DFT results

La2Rh2Pd (space group P4/mbm, no. 127) by r2SCAN+SOC → density of states within about 0.2 eV of the Fermi level 0.419 states/eV per atom
DyAgSn (space group P63mc, no. 186) by DFT-r2SCAN (remark: doubtful) → density of states within about 0.2 eV of the Fermi level 1.631 states/eV per atom
NbPdZn2, film, in (110) orientation,, around 8 Å in thickness, indices relative to the ordered structure's axes, outermost Nb exchanged for W by DFT-PBEsol → density of states within about 0.2 eV of the Fermi level 0.532 states/eV per atom
HfPt2, film, in (101) orientation,, ~13 Å slab cut parallel to {301} of the tetragonal parent structure, with Ni occupying the outermost Pt sites by DFT-HSE06 → density of states within about 0.2 eV of the Fermi level 0.344 states/eV per atom